Calculated properties

rhombohedral MoS₂ by vdW-DF2 → ΔHf -0.99 eV per atom [lab value: MoS2 (P63/mmc): formation enthalpy -276 kJ/mol]
Cd₂PI (space group No. 156) by PET-OMAD-S+D3(BJ) (machine-learned potential) → ΔHf -0.23 eV per atom
Ti₃YO₆ (space group No. 146) by DFT-PBE → ΔHf -2.96 eV per atom
CoCu (space group P-6m2) by DFT-PBE → ΔHf 0.15 eV per atom
HgCdSSe (space group No. 160) by DFT-PBEsol → ΔHf -0.37 eV per atom
orthorhombic NiGe (space group No. 62) by DFT-PBEsol → ΔHf -0.36 eV per atom
AgCo (space group No. 166) by WC (remark: doubtful: it includes the strain energy of another functional's geometry) → ΔHf 0.49 eV per atom
BiKO₃ (space group No. 167) by SevenNet-l3i5 (machine-learned potential) → ΔHf -1.09 eV per atom